According to r2SCAN+SOC, titanium-site iron (FeTi) in ordered inverse spinel dimagnesium titanate (1 of 4 replaced) has a calculated largest energy gap near the Fermi level of 0.945 eV and a calculated gap between the highest occupied and lowest unoccupied levels of 0.868 eV. At the HSE06 level, a (110)-oriented ordered Ta$_{0.5}$Nb$_{0.5}$Ge$_{2}$ surface in C2/m (9.4 Å thick layer) shows a work function φ of 4.78 eV.